Computed values

- zinc-blende indium monoantimonide in #216, Cl in an interstitial position: r2SCAN+rVV10 with HSE06 band edges + a hydrogenic model with r2SCAN's band mass (remark: an unsure finite-size correction; a lower state may be missing; spin-orbit coupling matters here, and is left out; this method missed its lab check) donor level (0/+) above E_v 0.36 eV, donor level (0/+) below E_c 0.00 eV
- CsCl-type RuAl(110) / 4 atomic planes of bcc W(110) / CsCl-type RuAl(110) junction, listed from the bottom up, matched at 2:4:2 surface cells, strained by up to 3.9%, close-packed rows parallel: PBEsol (remark: the same calculation in r2SCAN missed its lab check; an idealized interface) interfacial work of adhesion between W and the overlying RuAl 5.94 J/m^2
- clean RuAl(110) surface, surface Al atom (bonded to 6 Ru and Al, and to N of the adsorbate; level with the adsorbate-free surface's top heavy atom) beside reacted NF3 (split into N (on Al and Ru) and 3 × F (on Al and Ru)), coverage 1.00 per nm²: RPBE ΔSCF on r2SCAN+rVV10 geometries (remark: its lab check passed, but had no case like this; other products may be lower) E_B(Al 2p3/2) − E_B(substrate Al 2p3/2) 0.59 eV
- clean (0001) face of Al₂O₃ in the alpha phase, O atom (bonded to C and Al, and to Al of the surface) of intact adsorbed AlMe2(OiPr), coverage 0.73 per nm²: HSE06 ΔSCF on r2SCAN+rVV10 geometries (remark: its lab check passed, but had no case like this; at best metastable, as a reacted form is lower) O 1s binding energy (referenced to the vacuum level of the adsorbate-free surface, calibrated to one measured line) 537.38 eV, E_B(O 1s) − E_B(substrate O 1s) 2.14 eV
- one Ca atom on ideal, vacancy-free freestanding monolayer graphene: r2SCAN+rVV10 (remark: not checked against measurements; assumes that the spin changes freely) E_b for penetration through the sheet, from the landing site 11.41 eV
- bare Co(0001), reaction Mo(C6H6)2 → Mo(C6H6)* + C6H6*, 0.84 nm² cell, gas at 10 Pa: transition-state theory on r2SCAN+rVV10 (remark: this method missed its lab check on sticking probabilities; a higher saddle may lie on the way; crowded by its periodic images; the adsorbed molecule has a nearly broken bond; the saddle covers only part of the step; with estimated vibrations) log10 of the prefactor of the reaction from the adsorbed state in s⁻¹ at 250 °C 12.8, lg(k/s⁻¹) for the reaction starting from the adsorbed state, 250 °C 5.5
- clean ruthenium (0001) surface, reaction Ru(dmbd)(CO)3 → Ru(dmbd)(CO)2* + CO* (Ru(dmbd)(CO)3 = tricarbonyl(2,3-dimethylbutadiene)ruthenium) at a full inhibitor layer of acetylacetone (enol) (bound by Hacac → C5H7O2* + ½ H2; 2.5 per nm²), less one molecule per cell,, 1.57 nm² cell, gas at 10 Pa: transition-state theory on rev-vdW-DF2//r2SCAN+rVV10 (remark: not checked against measurements; a higher saddle may lie on the way; an upper limit; the rate leaves out the wait in a deeper state, so may be far too fast; with estimated vibrations) lg(r_net / s⁻¹) per site, competing pathways excluded, T = 150 °C 4.2, lg(r_net / s⁻¹) per site, competing pathways excluded, T = 250 °C 4.1, lg(r_net / s⁻¹) per site, competing pathways excluded, T = 350 °C 4.1
- AlN(0001), with NH2 on three in four of the top Al atoms and NH3 on the rest, (2,4-dimethylpentadienyl)(ethylcyclopentadienyl)ruthenium adsorbed, 1.00 nm² cell: transition-state theory on HSE06-D3(BJ)//r2SCAN+rVV10 (remark: not checked against measurements; crowded by its periodic images; the polar slab has an unscreened field) Arrhenius E_a for molecular desorption at 250 °C 0.72 eV, log10[k_des,mol (s⁻¹)] at 150 °C 9.1, log10[k_des,mol (s⁻¹)] at 250 °C 10.8, log10[k_des,mol (s⁻¹)] at 350 °C 11.9, log10[k_des,mol (s⁻¹)] at 450 °C 12.6
- gaseous MoOF⁻, triplet, anion of: fluorooxomolybdenum: B2GP-PLYP-D3(BJ)//ωB97X-D3(BJ) (remark: the singlet is spin-contaminated, so the true gap is probably about twice this) ΔE(triplet → singlet) excluding zero-point energy 0.28 eV
- amorphous indium gallium oxide with an atomic In:Ga ratio of 1:2, Ga atom (bonded to 5 O; to 6 O without the defect; 2.42 Å from the defect) at an O vacancy holding one H (charge +1; as H on metal; the missing O was bonded to 1 In and 3 Ga; nearest metals Ga at 2.1 Å, Ga at 2.1 Å, In at 2.2 Å, Ga at 2.4 Å and Ga at 3.2 Å): HSE06 on r2SCAN geometries (remark: such values missed their lab check; a learned potential made the glass) ⁷¹Ga NMR quadrupolar coupling parameter C_Q -20.2 MHz
- CH₂CO* dissociation into CH₂* and CO* on Mo(321): r2SCAN+rVV10//rev-vdW-DF2 (remark: the same calculation in rev-vdW-DF2 missed its lab check) activation barrier relative to the adsorbed reactant 0.85 eV, transition-state energy referenced to the vapor-phase reactant -2.45 eV
- PtSi(011) (Si termination, axes b < a < c) with a PF₃ adlayer, 1.58 nm² cell: optB88-vdW//rev-vdW-DF2 (remark: not checked against measurements; lies above a mixture of thinner and denser layers in rev-vdW-DF2) mean adsorption energy per adsorbate at 1.3 per nm² (negative values mean binding) -0.32 eV, mean adsorption energy per adsorbate at 1.9 per nm² (negative values mean binding) -0.32 eV, mean adsorption energy per adsorbate at 2.5 per nm² (negative values mean binding) -0.46 eV, mean adsorption energy per adsorbate at 3.2 per nm² (negative values mean binding) -0.48 eV, mean adsorption energy per adsorbate at 3.8 per nm² (negative values mean binding) -0.52 eV, mean adsorption energy per adsorbate at 4.4 per nm² (negative values mean binding) -0.49 eV
- Ti5Si3 in P63/mcm, Ni on Si's site: r2SCAN (remark: a lower electronic state may exist) magnetic moment on the Ni atom 0.0 Bohr magnetons, relaxation volume -1.8 Å³, minimum Ni-Ti distance 2.56 Å, minimum Ni-Si distance 2.97 Å
- a bilayer of α-In2Se3-type In2S3 (fourfold side down) on α-In2Se3-type In2S3 (fourfold side up) in AcBbA BcCaB stacking, sites lettered from the bottom, anions in capitals, in an applied vertical field D/ε0, positive upward, atoms held fixed: rev-vdW-DF2 (remark: not checked against measurements) electronic contribution to the vertical polarizability per unit area over ε_0 (field derivative of the potential step) 15.83 Å
- ZrTi₂O in #65, r2SCAN structure, axes c < a < b: LAK + Boltzmann transport with a constant mean free path (remark: not checked against measurements) transverse Lorentz-force magnetoresistance Δρ/ρ (mean over three axes, B × MFP = 100 T nm) 1.0 %, transverse Lorentz-force magnetoresistance Δρ/ρ (mean over three axes, B × MFP = 1000 T nm) 29 %, longitudinal orbital MR ratio [ρ(B) − ρ(0)]/ρ(0) at Bℓ = 100 T nm, three-axis mean 0.41 %, longitudinal orbital MR ratio [ρ(B) − ρ(0)]/ρ(0) at Bℓ = 1000 T nm, three-axis mean 14 %
- Si₀.₅Ge₀.₅(100) with Si–OH and Ge–H on every dimer, alternating between the two sides of the row, etch step (*Ge)(*GeH)(*Si)Si(OH) + HF(g) → (*Ge)(*GeH)SiF(OH) + *SiH (HF breaking the Si-Si back bond), at the Si that starts bonded to O at 1.66, Si at 2.36, Ge at 2.40 and Ge at 2.47 Å, whose 2.36 Å bond breaks, 1.22 nm² cell: r2SCAN+rVV10 (remark: one random arrangement of the alloy) bond length d_Si–F in the product for the bond formed in the reaction 1.61 Å, bond length d_Si–H in the product for the bond formed in the reaction 1.49 Å
- single gas-phase pair of neutral Cu and Mo atoms, lowest electronic state found, relative to the separate atoms: scalar-relativistic r2SCAN (remark: not checked against measurements) interatomic potential at 2.2 Å -1.393 eV
- non-crystalline In₂O₃, O atom (bonded to 3 In at 2.09 to 2.22 Å), defect-free, quenched sample 1: r2SCAN with semicore states (remark: such values missed their lab check; a learned potential made the glass) ¹⁷O C_Q -2.98 MHz
- the gas-phase ion-pair formation e⁻ + AlH(NH2)2 → Al(NH2)2⁺ + H⁻ + e⁻: r2SCAN-D4//ωB97X-D3(BJ) (remark: not checked against measurements) minimum energy thermochemically required for the reaction at 0 K 9.63 eV
- HCl-modified H-Si(111) (originally one H on each top Si, 5.2 HCl/nm² added), recoil ejection of SiCl3 from the surface, kick along the outward normal to the group SiCl3 as a whole, which has 1 Si-Si bond to the surface and whose Si lies 1.72 Å below the highest atom, 1.15 nm² cell at 0 K: r2SCAN+rVV10 on r2SCAN geometries (remark: the same calculation in r2SCAN missed its lab check on differences between elements' cohesive energies) energy to remove a neutral SiCl₃ fragment to infinity without any relaxation 3.39 eV
- Ge-doped polar orthorhombic Hf₀.₂₅Zr₀.₇₅O₂ (Pca2₁) with Ge on 6.25% of cation sites, stress-free, one quasi-random Zr23Hf7Ge2O64 cell, uniform polarization reversal with the polar and spacer layers swapping roles: HSE06 on r2SCAN+rVV10 geometries (remark: not checked against measurements; the band's highest image may be no saddle; may be too low, as this method's own top may lie elsewhere; another path to the same state is lower) ΔE_sw (switching barrier) 8.8 meV per formula unit
- bare C54-TiSi2(001), reaction SiMe2(NMe2)2 → C6H17N2Si* + H* (by C-H scission; SiMe2(NMe2)2 = bis(dimethylamino)dimethylsilane), 1.57 nm² cell: RPBE//r2SCAN+rVV10 (remark: not checked against measurements; other bonds change too; the slab has a lower form) ΔE, separated reactants → adsorbed products 1.34 eV
- low-density non-crystalline InGaZnO₄ (mass density 5.24 g/cm³), O atom (bonded to 2 In and 1 Ga at 1.84 to 2.18 Å), defect-free, quenched sample 6: HSE06 on r2SCAN geometries (remark: such values missed their lab check; a learned potential made the glass) ¹⁷O C_Q 3.42 MHz
- Al₃Sc (scandium trialuminide) in #221, free-standing (111) slab, 1.18 nm thick,, 5 atomic layers, with 3.5 F atoms/nm² adsorbed in an ordered layer on the top face: RPBE on rescaled r2SCAN geometries (remark: this method missed its lab check on elements' work functions) work function Φ averaged over both faces 4.18 eV
- hydroxyl-covered monoclinic ZrO₂(1̄11) with a bridging OH density of 4.5 × 10¹⁴ cm⁻², surface Zr atom (bonded to 6 O, and to S of the adsorbate; 1.2 Å below the adsorbate-free surface's top heavy atom) beside reacted MeSH (split into CH3S (on Zr) and H (on O)), coverage 0.75 per nm²: r2SCAN+rVV10 (remark: other products may be lower) smallest bond length d(Zr–O) 2.10 Å, largest bond length d(Zr–O) 2.27 Å, substrate–adsorbate bond distance d(Zr–S) 2.63 Å
- W(110) with a terrace Cl density of 0.9 per nm², etch step *WCl3 + *Cl → WCl4(g) (the W is an adatom, and takes Cl from the terrace), 1.13 nm² cell: r2SCAN+rVV10 (remark: the open-shell product is less sure) zero-point vibrational energy correction to the reaction energy, final state the separated products -0.05 eV
- the gas-phase dissociation W(SiMe3)F5 → W(SiMe3)F4 + F: B2GP-PLYP-D3(BJ)//ωB97X-D3(BJ) (remark: not checked against measurements) bond dissociation energy at 0 K 4.28 eV
- TiO₂ in its anatase form, (100) film at +1% biaxial strain, space group Imma: PBEsol (remark: not checked against measurements) lowest optical phonon frequency ω(Γ) for the 24-atom cell with no LO-TO correction 64 cm-1, maximum optical phonon frequency at Γ (24-atom cell, LO–TO splitting neglected) 798 cm-1
- the intermediate in the aqueous cleavage of the Si-H bond of SiH(SiH3)2-H (a cluster model of silicon) by H2F3⁻, 3 further explicit waters, etchant at 1 mol/L, associative path; at this point: adduct: ωB97M-V/SMD//B3LYP-D4 Si–H(leaving group) Wiberg bond index 0.91, intrinsic atomic orbital partial charge on the central silicon atom 0.47 e, partial charge on the leaving hydrogen from intrinsic atomic orbital analysis -0.17 e, Wiberg index of the Si–F bond just formed 0.25
- glassy GeS₂, reaction Ge-S + H2O → Ge-OH + H-S of one molecule with one Ge-S bond, at one 2.26 Å bond picked as typical, with the attacked Ge bonded to 4 S, and the leaving S to 2 Ge at an angle of 82° to the bond: transition-state theory on r2SCAN+rVV10 (remark: not checked against measurements; a learned potential made the glass; no tunnelling or back reaction) lg A at 900 °C (prefactor A in s⁻¹, incl. ZPVE contribution) 11.9
- exit-channel complex of the gas-phase MoO₂F₂ + AlI₃ → MoO₂FI + AlFI₂ ligand exchange, singlet: ωB97X-D3(BJ) Mo–F distance (bond broken in the reaction) 2.35 Å, Mo–F Mayer BO (bond cleaved in the reaction) 0.23, Al–I distance (bond broken in the reaction) 4.08 Å, Al–I Mayer BO (bond cleaved in the reaction) 0.00, separation of the molybdenum and iodine atoms between which the reaction forms a bond 2.55 Å, Mayer bond order of the new Mo–I bond made by the reaction 1.34
- near-interface oxygen vacancy in a-ZrO₂/a-Al₂O₃, 1.1 Å into the amorphous Al2O3 from interface 2, at a site bonded to 2 Al + 1 Zr: TASK (remark: one site in one model; a lower structure may be missing; the same calculation in HSE06 missed its lab check) effective Hubbard correlation energy U of the defect at charge +1 -0.55 eV